1. Al2MoO6 (Pbcm): DFT (r2SCAN) calculated band-gap energy 3.48 eV
2. Cu4O4SSe (P-1): r²SCAN+rVV10 maximum on-site magnetic moment 0.71 Bohr magnetons, saturation magnetization 0.01 T, unsigned degree of spin polarisation at EF 20 %, ferromagnetic stabilization energy relative to the lowest competing magnetic order -9 meV per magnetic atom
3. CoF6Zn2 (C2): r²SCAN+U volumetric mass density 4.37 g/cc, ΔE vs. competing phases 53 meV/atom
4. BiWO4 (P21/c): r²SCAN+U modulus of rigidity 53 GPa, Young's modulus 134 GPa
5. Cu2O6RhTi (Pnnm): DFT (r2SCAN) maximum on-site magnetic moment 0.53 Bohr magnetons, saturation magnetization 0.00 T, ferromagnetic stabilization energy relative to the lowest competing magnetic order -31 meV per magnetic atom
6. beta-B2O3 (Cmc21): DFT (r2SCAN) volumetric mass density 3.10 g/cc, ΔE vs. competing phases 11 meV/atom, E_coh 6.71 eV atom⁻¹ [observed: density 3.11 g/cm³ (B2O3-II); B2O3 (phase not stated): cohesive energy 754.43 kcal/mol (single crystal, atomization enthalpy at 298.15 K)]
7. C2NRe4W (P-6m2): DFT (r2SCAN) total magnetic moment per atom 0.00 μ_B/atom
8. FeF3 (I4/mcm): r²SCAN+U E_form -2.63 eV atom⁻¹ [observed: FeF3 (R-3c): formation enthalpy -1042 kJ/mol (298 K)]